Computed values

V6AlGa in P-4m2, -1.5% biaxial strain in the (001) plane, other dimensions held | r²SCAN | calculated VBM–CBM gap: 0.0 eV
FHMg in Pmn2$_1$, orthorhombic | LDA | calculated VBM–CBM gap: 4.3 eV
ordered Hg$_{0.75}$Zn$_{0.25}$Te in R3m, rhombohedral | HSE | calculated VBM–CBM gap: 0.3 eV
CsTe in P-62m, at 0.5 GPa | HSE | calculated VBM–CBM gap: 1.4 eV